Computed values

Calculations on cleavage of the PF–Br bond in gas-phase PFBr with B2GP-PLYP-D3(BJ)//ωB97X-D3(BJ) (remark: not checked against measurements) yield a bond dissociation energy at 0 K of 2.78 eV.
With r²SCAN, we obtain for the 24 Ga atoms in amorphous InGaZnO₄ generated with a cooling rate of 270 K/ps (defect-free, quenched sample 3) (remark: such values missed their lab check; a learned potential made the glass) a mean absolute ⁷¹Ga quadrupolar coupling constant C_Q over all sites of 16.4 MHz, a mean absolute ⁷¹Ga C_Q of the 18 GaO4 sites of 16.5 MHz and a mean absolute ⁷¹Ga C_Q of the 6 GaO5 sites of 16.1 MHz.
Calculations on the Al vacancy on Al-terminated L12 Al3Sc(210) (ideal cut, lowest-energy termination) with RPBE (remark: not checked against measurements; its lowest form is 2 × Al vacancy plus Al adatom; a lower form of the defect may exist; uses lower magnetic states in which it wasn't relaxed; this ideal face wouldn't be stable in equilibrium) yield an effective formation energy at 300 °C relative to the stoichiometric bulk crystal of 0.00 eV.
With scalar-relativistic r2SCAN, we obtain for an isolated neutral Cl–Br atom pair (lowest electronic state found, positive if the Br end is positive) a dipole moment at a separation of 0.5 Å of 0.59 D, a dipole moment at a separation of 0.6 Å of 0.57 D, a dipole moment at a separation of 0.7 Å of 0.80 D, a dipole moment at a separation of 0.8 Å of -0.12 D, a dipole moment at a separation of 0.9 Å of -0.27 D and a dipole moment at a separation of 1 Å of -0.44 D.
Calculations on an Agᵢ center in monoclinic HfO₂ (P2₁/c, #14) (net spin 1 μB at charge 0 and 0 μB at charge -1) with HISS (remark: one charge is never the lowest (negative U); such values missed their lab check) yield an E_rel (q = 0, from the q = -1 geometry) of 1.58 eV and an E_rel (q = -1, from the q = 0 geometry) of 1.12 eV.
With LC-ωPBE-D3(BJ)/SMD//B3LYP-D4 with no outer waters, we obtain for the aqueous conversion of [NiF4(H2O)2]²⁻ (distorted octahedral, triplet) to [NiF4(H2O)]²⁻ (square pyramidal, triplet) (balanced by liquid water) (remark: not checked against measurements; a species may have a lower form) a standard Gibbs energy change at 25 °C of -2.9 kJ mol⁻¹.
Calculations on tetragonal (P42/nmc) Hf0.5Zr0.5O2 with Ce on 6.25% of the cation sites (clamped to the polar phase's (111) plane at +3% biaxial strain, in its own lowest orientation, one quasi-random Hf15Zr15Ce2O64 cell) with LDA (remark: not checked against measurements; the tetragonal cell is distorted, and is tetragonal only on average) yield a calculated band gap (counting any defect levels) of 2.19 eV.
Calculations on a rearranged form of fluorinated rutile TiO2(110), with terminal F and bridging F, after replacing 0.9 O per nm² by 2 F each (1.15 nm² cell) with r2SCAN+rVV10 (remark: sensitive to the slab's thickness) yield an avg. Bader partial charge, added F on 1 Ti of -0.56 e and a ⟨d(F–Ti)⟩ for added F bonded to 1 Ti of 1.732 angstrom.
Calculations on H-covered InP(110) at a coverage of 12.2 H atoms/nm², starting from the clean surface (1.47 nm² cell) with r2SCAN+rVV10 (remark: a rebuilt layer, which a real surface needn't reach; from a provisional projection) yield a ⟨ICOHP⟩ of H–In bonds, added H bound to 1 In of -5.00 eV and a mean H-In bond order (ICOBI) for added H bonded to 1 In of 0.89.
Calculations on an O atom (bonded to 4 Ga; 2.32 Å from the defect) at interstitial H (charge -1; as a hydroxyl; nearest metals Ga at 2.4 Å, Ga at 2.4 Å, Ga at 2.4 Å, Ga at 2.5 Å and Ga at 2.8 Å) in In-Ga-Zn oxide (amorphous, 1:4:1 metal atomic ratio) with HSE06 on r2SCAN geometries (remark: such values missed their lab check; a learned potential made the glass; it may ionize in a larger cell; metals trap two of the electrons, and in HSE06 such forms are almost never as stable as charge +1) yield a ¹⁷O quadrupolar coupling constant C_Q of 3.80 MHz.
With r2SCAN+rVV10, we obtain for yttrium and tantalum co-doped HfO₂, monoclinic P21/c polymorph, 3.12% and 3.12% of cation sites respectively (stress-free, one quasi-random Hf30YTaO64 cell) an average Bader charge of Y of 2.24 e, an average Bader charge of Hf of 2.72 e, an average Bader charge of Ta of 3.04 e and an average Bader charge of O of -1.36 e.
With ωB97X-D3(BJ), we obtain for gaseous MoO(OH)ClI2 a net dipole moment of 1.48 D.